Simulation summary

Task: estimate the DFT (r2SCAN) result for monoclinic La₆Ir₃In [P2₁/m, no. 11].
Answer: mean Bader basin volume (La) 26.5 Å³, mean Bader basin volume (Ir) 35.5 Å³ and mean Bader basin volume (In) 43.9 Å³

Task: estimate the DFT (r2SCAN) result for monoclinic Ba₂YF₇ [P2₁/c, no. 14].
Answer: mean Bader basin volume (Ba) 23.1 Å³, mean Bader basin volume (Y) 12.2 Å³ and mean Bader basin volume (F) 15.3 Å³

Task: estimate the DFT (r2SCAN) result for tetragonal ErAu₂ [I4/mmm, no. 139].
Answer: mean Bader basin volume (Er) 14.4 Å³ and mean Bader basin volume (Au) 23.1 Å³

Q: What does r2SCAN+rVV10 give for C13H13BrN2O3 [P-1]?
A: The mean Bader basin volume (C) is 9.1 Å³, the mean Bader basin volume (H) is 6.2 Å³, the mean Bader basin volume (O) is 15.1 Å³, the mean Bader basin volume (N) is 13.3 Å³ and the mean Bader basin volume (Br) is 36.0 Å³.

Task: estimate the r2SCAN+rVV10 result for C14H14O3S [P-1].
Answer: mean Bader basin volume (C) 9.8 Å³, mean Bader basin volume (H) 6.3 Å³, mean Bader basin volume (O) 18.2 Å³ and mean Bader basin volume (S) 6.8 Å³

Task: estimate the DFT (r2SCAN) result for orthorhombic MgPd₃Ga [Cmcm, no. 63].
Answer: mean Bader basin volume (Mg) 5.1 Å³, mean Bader basin volume (Pd) 18.7 Å³ and mean Bader basin volume (Ga) 12.9 Å³

Task: estimate the DFT (r2SCAN) result for half-Heusler TiNiSb.
Answer: mean Bader basin volume (Ti) 11.3 Å³, mean Bader basin volume (Ni) 15.2 Å³ and mean Bader basin volume (Sb) 25.3 Å³

Q: What does r2SCAN+rVV10 give for triclinic C₆H₁₁Cl₅OZr [P1̄, no. 2]?
A: The mean Bader basin volume (Zr) is 11.6 Å³, the mean Bader basin volume (H) is 6.9 Å³, the mean Bader basin volume (C) is 8.2 Å³, the mean Bader basin volume (O) is 14.4 Å³ and the mean Bader basin volume (Cl) is 32.3 Å³.

Q: What does r2SCAN+rVV10 give for monoclinic CsPrSiTe₄ [P2₁/m, no. 11]?
A: The mean Bader basin volume (Cs) is 40.1 Å³, the mean Bader basin volume (Pr) is 22.8 Å³, the mean Bader basin volume (Si) is 14.8 Å³ and the mean Bader basin volume (Te) is 46.3 Å³.

Q: What does DFT (r2SCAN) give for K2SrAcO4 [P2/m]?
A: The mean Bader basin volume (K) is 20.2 Å³, the mean Bader basin volume (Sr) is 17.4 Å³, the mean Bader basin volume (Ac) is 22.0 Å³ and the mean Bader basin volume (O) is 18.4 Å³.

Q: What does DFT (r2SCAN) give for hexagonal HfNi₂Zn₃ [P6/mmm, no. 191]?
A: The mean Bader basin volume (Hf) is 15.4 Å³, the mean Bader basin volume (Ni) is 13.8 Å³ and the mean Bader basin volume (Zn) is 13.3 Å³.

Task: estimate the DFT (r2SCAN) result for orthorhombic LiSrAs [Pnma, no. 62].
Answer: mean Bader basin volume (Li) 3.9 Å³, mean Bader basin volume (Sr) 20.3 Å³ and mean Bader basin volume (As) 45.4 Å³